Simulation summary

- SiH2Cl2 on unpassivated RuO2(110), associative (non-dissociative) adsorption at 0.85 nm⁻²: rev-vdW-DF2 (remark: at best metastable, as a reacted form is lower in r2SCAN+rVV10) shortest bond from adsorbate Cl to surface Ru 2.58 Å